* Se-site As in free-standing 1T-PtSe2 single layer: DFT-HSE06 (remark: such sites, shapes and spins missed their lab check) overall spin moment when the charge is +1 0.0 μB, nearest-neighbour As–Pt distance in charge state +1 2.38 angstrom, Q_B(As) at q = +1 0.55 e, overall spin moment when the charge is 0 1 μB, nearest-neighbour As–Pt distance in charge state 0 2.43 angstrom, Q_B(As) at q = 0 0.43 e
* O_3≡Si• defect near the SiO2/Si(001) interface (model 4), z = 3.3 Å into amorphous SiO2, with z = 0 at interface 1: DFT-HSE06 (remark: one site in one model) net spin moment, q = -1 0.00 μB, d(Si–O), shortest bond of the Si atom, q = -1 1.714 angstrom, intrinsic atomic orbital (IAO) partial charge of Si in charge state -1 0.91 e, maximum Hirshfeld spin moment on a single atom (Si), charge state -1 -0.13 μB
* vacant N site near the interface of Si3N4 on both polar faces of GaN, 6.0 Å inside GaN from its N-polar (000-1) interface with Si3N4 (interface 2), bonded to 4 Ga: DFT-HSE06 (remark: one site in one model) net spin moment, q = 0 1 μB, shortest distance between Ga atoms on opposite sides of the vacancy, charge state 0 2.90 angstrom, maximum Hirshfeld spin moment on a single atom (Ga), charge state 0 0.15 μB
* free-standing 2H-MoS2 monolayer with Y at the Mo site: DFT-HSE06 (remark: the spin is unsure; such sites, shapes and spins missed their lab check) overall spin moment when the charge is +1 2 μB